r2SCAN ΔSCF on HSE06 geometries run on (001)Si/HfSiO4 structure, O atom (bonded to 2 Si at 1.70 to 1.72 Å and 1 Hf at 2.47 Å; 0.2 Å into the amorphous HfSiO4 from the interface) in a stack (remark: atoms' shifts narrowly missed their lab check; one small model of the interface) finished: core-level O 1s binding-energy shift (relative to the mean line inside the amorphous HfSiO4) = 0.68 eV
HSE06 run on nitrogen substituting for oxygen in amorphous indium gallium zinc oxide (In:Ga:Zn = 3:2:1), where the host O had one 2.00 Å bond to Ga and three bonds to In of 2.15, 2.17 and 2.23 Å (remark: a learned potential made the glass; not checked against measurements, and a related check on crystals missed; one site in one model) finished: transition level above valence band (+1/-1) = 1.41 eV
PBEsol run on polar orthorhombic HfO2 whose cation sites are 6.25% La and 6.25% Al, with 3.12% of the O sites vacant to compensate, zero stress, single Hf28La2Al2O62 SQS, single domain, axis 1 ∥ long axis, axis 3 ∥ P (fluorite reference) (remark: not checked against measurements; the polar phase is strongly distorted) finished: elastic constant C44 = 63 GPa, elastic constant C55 = 52 GPa, elastic constant C66 = 79 GPa
HSE06 run on H interstitial in an amorphous In-Ga mixed oxide (In:Ga = 1:5 by moles of metal), simulation cell of 180 atoms, sample ID 8 (remark: a learned potential made the glass; the activation energy is too high, to judge by measurements) finished: long-range migration barrier from the deepest site (charge +1) = 1.34 eV
ωB97M-V//PBE0-D3(BJ) run on gaseous RuHF5 (remark: a species has a lower, rearranged form) finished: energy of the broken-symmetry singlet relative to the triplet = 28.4 kJ/mol
r2SCAN+rVV10 run on Ti-doped monoclinic HfO2 (P21/c) with 6.25% of cation sites substituted, +2% biaxial strain relative to the polar phase's (001) plane, lowest-energy orientation for this phase, one Hf30Ti2O64 SQS cell (remark: not checked against measurements) finished: shortest edge of the pseudocubic cell = 5.098 Å, middle edge of the pseudocubic cell = 5.098 Å, longest edge of the pseudocubic cell = 5.326 Å
LAK on r2SCAN geometries run on a-In–Ga–Zn–O with cation ratio In:Ga:Zn = 3:1:2, Ga atom (bonded to 4 O at 1.83 to 1.88 Å), undefected host, quenched structure no. 4 (remark: such values missed their lab check; a learned potential made the glass) finished: quadrupole coupling C_Q of ⁷¹Ga = 15.3 MHz
BEEF-vdW on rescaled rev-vdW-DF2 geometries run on outward diffusion of F at the Si-terminated TaSi2(10-12) surface, 1.0 F atoms/nm², from its most stable site 2.15 to 4.3 Å deep to that up to 2.15 Å deep (remark: not checked against measurements; a host atom moved far off its site; the saddle leads to a state with a displaced host atom) finished: overall barrier (without zero-point energy) = 0.69 eV
r2SCAN ΔSCF on r2SCAN+rVV10 geometries run on adsorbate-free Ru (0001) facet, C atom (in C4H11OSi; bonded to 3 H and Si, and to Ru of the surface) of reacted SiMe3(OEt) (split into C4H11OSi (on Ru) and CH3 (on Ru)), adsorbate coverage of 0.99 per nm² (remark: not checked against measurements; other products may be lower) finished: core-level C 1s binding-energy shift (relative to C bonded to 3 H and Si in gaseous SiMe3(OEt), after adding the adsorbate-free surface's work function) = -1.18 eV, initial-state part of the C 1s shift (relative to C bonded to 3 H and Si in gaseous SiMe3(OEt), after adding the adsorbate-free surface's work function) = 1.61 eV, final-state (screening) part of the C 1s shift (relative to C bonded to 3 H and Si in gaseous SiMe3(OEt), after adding the adsorbate-free surface's work function) = -2.79 eV
r2SCAN-D4//ωB97X-D3(BJ) run on gaseous TiCl3, name: titanium trichloride finished: vertical ionization energy = 8.87 eV
ωB97M-V//ωB97X-D3(BJ) run on gas-phase dissociation MoCl4(NCMe)⁺ → MoCl4⁺ + MeCN, NCMe: acetonitrile (remark: not checked against measurements) finished: dissociation energy at 0 K = 1.55 eV
LAK on r2SCAN geometries run on InGaZnO4 (amorphous, quench rate = 3 K/ps), In atom (bonded to 5 O at 2.05 to 2.26 Å), undefected host, quenched structure no. 3 (remark: such values missed their lab check, which had only other elements; a learned potential made the glass) finished: quadrupole coupling C_Q of ¹¹⁵In = 149 MHz